When trigonal Al2In4P3Sb3 (P3m1, No. 156) (+0.75% uniaxial strain along [0001]) is calculated with PBE, the cell volume per atom is 29.6 Å^3/atom.
When orthorhombic PAsO4 (Pnma, No. 62) (-1.6% biaxial strain in the (001) plane) is calculated with PBE+rVV10L, the conduction-band effective mass is 1.14 m0.
We ran PBEsol on tetragonal PbSnBa2O6 (P4/mmm, No. 123) (at 8 GPa) and found that its cell volume per atom is 14.1 Å^3/atom.
When monoclinic AlGaInN3 (Cm, No. 8) is calculated with SevenNet-0 (machine-learned potential), the formation energy per atom is -0.57 eV atom⁻¹.